Calculations on Mg$_2$Sc$_2$Zr in I4/mmm, #139 with AM05 yield a ΔE$_f$ of -0.05 eV atom⁻¹. Calculations on Cu2GeSSe2 in Cmc21 with MACE-MPA-0 (machine-learned potential) yield a ΔE$_f$ of -0.26 eV atom⁻¹. With MACE-MPA-0 (machine-learned potential), we obtain for H$_4$LuY in P4/mmm, #123 (1 + 1 superlattice) a ΔE$_f$ of -0.76 eV atom⁻¹. Calculations on SrAu2Sn2 in I4/mmm with r2SCAN yield a ΔE$_f$ of -0.54 eV atom⁻¹. With LDA, we obtain for AlInGa2O6 in Cm (remark: doubtful: it includes the strain energy of another functional's geometry) a ΔE$_f$ of -2.30 eV atom⁻¹. Calculations on Ag$_2$S$_3$Te in Cc, #9 with mBEEF (remark: doubtful: it includes the strain energy of another functional's geometry) yield a ΔE$_f$ of -0.04 eV atom⁻¹. Calculations on Sc$_3$Zr in P-6m2, #187 with HSE06 yield a ΔE$_f$ of 0.00 eV atom⁻¹. With LAK, we obtain for CrSi$_8$W$_3$ in C222, #21 (remark: doubtful: it includes the strain energy of another functional's geometry) a ΔE$_f$ of -0.04 eV atom⁻¹. With r2SCAN, we obtain for AgF$_6$GaSn in P312, #149 a ΔE$_f$ of -2.30 eV atom⁻¹. Calculations on Ti2PdN in R3m with r2SCAN yield a ΔE$_f$ of -1.24 eV atom⁻¹. With r2SCAN+rVV10, we obtain for VTe2 in P-3m1 a ΔE$_f$ of -0.43 eV atom⁻¹. With PET-OMat-S (machine-learned potential), we obtain for Gd$_3$In$_3$Pd$_5$Rh in Imm2, #44 a ΔE$_f$ of -0.76 eV atom⁻¹.